Calculated properties

* hydroxylated monoclinic ZrO2(-111) facet bearing 4.5 bridging OH groups per square nanometer, bis(ethylcyclopentadienyl)ruthenium adsorbed on a full inhibitor layer of butanal (bound by butanal + H* → C4H9O*; 3.0 per nm²), surface cell area 1.33 nm², p = 10 Pa: transition-state theory on rev-vdW-DF2//r²SCAN+rVV10 (remark: not checked against measurements; with estimated vibrations) base-10 logarithm of the equilibrium fractional coverage of the intact adsorbate at 250 °C, without reactions -9.9